Calculations on an In atom (bonded to 5 O; 3.65 Å from the defect) at interstitial H (charge -1; as a hydroxyl; nearest metals Zn at 2.5 Å, Zn at 2.5 Å, Zn at 2.6 Å, In at 2.7 Å and In at 2.7 Å) in a-In–Ga–Zn–O with cation ratio In:Ga:Zn = 2:1:3 with r2SCAN meta-GGA (remark: not checked against measurements; a learned potential made the glass; metals trap two of the electrons, and in HSE06 such forms are almost never as stable as charge +1; includes a lasting rearrangement of the glass; without the cell's charged background, about 0.2 eV higher per unit of positive charge; with the core hole its sign may differ) yield an initial-state In 1s core-level binding energy shift relative to the In average in the defect-free film of 0.23 eV and an initial-state ΔBE(In 1s) vs. the same atom without the defect of -0.09 eV. With transition-state theory on rev-vdW-DF2//r²SCAN+rVV10, we obtain for the reaction RuO4 → RuO3* + O* at a full inhibitor layer of trichloro(propyl)silane (bound by Si(nPr)Cl3 → SiC3H7Cl* + 2 Cl*; 1.3 per nm²) on pristine Ru(0001) (cell footprint 1.57 nm², gas pressure set to 10 Pa) (remark: not checked against measurements; from a constrained structure, not a true saddle; its electronic state is in doubt; other bonds change too; with estimated vibrations) a log10(net TOF / s⁻¹) at 150 °C, without competing reactions of 4.3, a log10(net TOF / s⁻¹) at 250 °C, without competing reactions of 4.3 and a log10(net TOF / s⁻¹) at 350 °C, without competing reactions of 4.2.